[LAK] Ga3NPAs [Cm], under biaxial strain of +1% in the (001) plane: calculated bandgap energy = 0.49 eV
[HSE06@PBE] CaBe2As2 [P-3m1]: calculated bandgap energy = 1.37 eV